| crystal | system | theory | remark | activation energy from the initial state [eV] | overall barrier including desorption (largest rise from any state to a later one) [eV] |
|---|---|---|---|---|---|
| (111) surface of silicon with one H atop every top-layer Si atom | etch step (*Si)GeF3 + F(g) → *Si• + GeF4(g) (F• breaking the last Ge-Si back bond, from the Ge side), 1.15 nm² cell | RPBE//r²SCAN+rVV10 | r2SCAN+rVV10 missed its lab check on barriers; a barrierless path may exist; a lower path may exist; its electronic state is in doubt; no saddle was found; semilocal DFT tends to lower or remove radicals' barriers | -0.03 | 0.00 |